DFT results

r²SCAN run on TaNbCN (P21/m, monoclinic) finished: volume = 11.1 Å³/atom
r²SCAN run on Cu7Ag (Fm-3m, cubic) finished: calculated band gap = 0.00 eV
DD-r²SCANH run on MgCu2SiSSe3 (Cm, monoclinic), +1.6% biaxial strain parallel to (001) finished: calculated smallest direct gap = 2.401 eV
optB88-vdW run on Cs2K2ZnBi2 (R-3m, rhombohedral) finished: energy of formation = -0.48 eV/atom
GGA-PBEsol run on RbRh3O6 (C2/m, monoclinic), same cell size and shape as RbCo3O6 finished: largest spin moment on one atom = 0.419 μB
r²SCAN run on Pt2Al (Pmma, orthorhombic) finished: longest distance from Al to its first shell of neighbours = 2.992 Å
EAM (force field) run on FeCoAl2 (P4/mmm, tetragonal), ordering with P4/mmm symmetry, 33% of pairs unlike finished: volume = 13.2 Å³/atom
r²SCAN run on Co21NiPt2 (Immm), at 6 GPa finished: net moment = 1.69 μB/atom